Calculated properties

The (10-11) face of Ba1 Mg2 O8 P2 (space group P-3, #147) (4.0 Å film) was studied in HISS, where its theoretical smallest valence-to-conduction band gap at the same k-point equals 6.594 eV.

Within r²SCAN, W substituting for Sc in SrMgSc2Au4 (space group R-3m) (1 in 8) is found to have an energy of substitution of 4.0 eV.

A sheet of tantalum tungsten oxide (TaWO4) (space group Cm, #8) (2 layers) was studied in HISS (remark: doubtful), where its work function φ equals 7.8 eV.

Al_Ge (site 2 of 2) in manganese iron germanide (MnFe2Ge3) (space group Cmmm, #65) (1 in 18) was studied in r²SCAN, where its energy of substitution equals -0.6 eV.

Al_Ge in Ge1 Si11 (space group R3, #146) (1 in 4) was studied in LDA (remark: doubtful: it includes the strain energy of another functional's geometry), where its energy of substitution equals 0.7 eV.

Within LDA, the (010) surface of PtAg (space group Pmmn) (11.8 Å film) (remark: doubtful: it includes the strain energy of another functional's geometry) is found to have a specific surface energy of 1.4 J/m².

Ta_W in WO3 (tungstia) (space group P2_12_12_1, #19) (1 in 8) was studied in r²SCAN, where its energy of substitution equals -0.3 eV.

Pt substituting for Ag (11-fold site) in Au2Ag7 (space group P-62m) (1 in 21) was studied in vdW-DF2, where its DOS within ~0.4 eV of EF equals 0.283 states/eV per atom.

Within GAM, Sc2LiAlGa intermetallic (space group Pmc2_1, #26) (remark: doubtful: it relaxed to a cell whose proportions differ from the given one's by over 8%) is found to have an enthalpy of formation of -0.2 eV per atom.

Bi substituting for Si (6-fold site) in ScIr6Si4 (space group P-6m2) (1 in 12) was studied in TM (remark: doubtful: it includes the strain energy of another functional's geometry), where its energy of substitution equals 4.0 eV.

The (110) face of GaNbO4 (gallium orthoniobate) (space group I4_1md, #109) (7.0 Å film) was studied in r²SCAN, where its specific surface energy equals 1.0 J/m².

Within HSE, Cd6 S5 Se1 (space group R3, #146) is found to have a theoretical largest eigenvalue gap in the neighborhood of the Fermi level of 2.063 eV and a theoretical energy gap between occupied and unoccupied states of 2.063 eV.

Within HSE, W_Mo in niobium molybdenum silicide (Nb2MoSi2) (space group P4/mbm, #127) (1 in 6) is found to have a DOS within ~0.4 eV of EF of 0.460 states/eV per atom.

Within GGA-PBEsol, the (110) face of Ti2TaMo3 intermetallic (space group P4mm, #99) (6.7 Å film) is found to have a DOS within ~0.2 eV of EF of 1.046 states/eV per atom.

Ag_Rh in ScMnRh2 intermetallic (space group P4/mmm, #123) (1 in 16) was studied in r²SCAN, where its energy of substitution equals 1.2 eV.

A sheet of HfNbS2Te2 (space group P2/m) (1 layer) was studied in HSE06+D3(BJ), where its DOS within ~0.2 eV of EF equals 0.483 states/eV per atom.

Within PBEsol+SOC, uranium copper arsenide (UCuAs2) (space group P4/nmm, #129) is found to have a DOS within ~0.4 eV of EF of 1.403 states/eV per atom, a largest atomic spin magnetic moment of 1.585 Bohr magnetons and a maximum on-site orbital magnetic moment (absolute value) of 2.104 Bohr magnetons.

V_Al^{0} in AuAl intermetallic (space group P4/nmm, #129) (32-atom cell) was studied in HISS, where its DOS within ~0.4 eV of EF equals 0.177 states/eV per atom.

SrRhAuGa2 intermetallic (space group P4/nmm, #129) was studied in GGA-PBEsol, where its incompressibility equals 90 GPa.

Nb_Mo in Mo2RhCo intermetallic (space group P4/mmm, #123) (1 in 16) was studied in r2SCAN+rVV10, where its energy of substitution equals -0.4 eV.

Within LDA, B4 Co1 Fe2 La2 Pt1 (space group C222, #21) is found to have a theoretical band-gap energy of 0.0 eV.

Within SOGGA, V_Zr^{0} (site 1 of 2) in zirconium chromium nitride (Zr3Cr2N5) (space group C2/m, #12) (30-atom cell, from the pure elements) (remark: doubtful: it includes the strain energy of another functional's geometry) is found to have a defect formation enthalpy ΔHf of 3.4 eV.

VRuGa intermetallic (space group I4mm, #107) was studied in PET-OMat-S (machine-learned potential), where its second-order elastic constant C44 equals 98.85 GPa, its polycrystalline Poisson's ratio ν (Hill average) equals 0.311, its speed of sound (longitudinal, polycrystalline) equals 5.767 km/s, its polycrystalline transverse sound velocity equals 3.019 km/s and its elastic Debye temperature θD equals 418.8 K.

Within r2SCAN+D3(BJ), a neutral Au vacancy in Nb6RhAu (space group Pm-3) (32-atom cell) is found to have a DOS within ~0.4 eV of EF of 0.949 states/eV per atom.